Calculated properties

r2SCAN+rVV10 run on MnCr2Se4 in No. 12 finished: theoretical direct gap Eg^dir = 0.61 eV